{"formula": "orthorhombic V3In", "sg": "Cmcm", "xc": "DFT-r2SCAN", "average DOS within approximately ±0.2 eV of the Fermi level [states/eV per atom]": 0.742, "isotropic shear modulus μ (Hill approximation) [GPa]": 65.97, "aggregate Young's modulus Y (VRH) [GPa]": 171.4, "Poisson's ratio (Hill)": 0.299, "longitudinal sound velocity v_l (polycrystalline) [km s⁻¹]": 5.622, "aggregate shear-wave velocity V_S [km s⁻¹]": 3.008}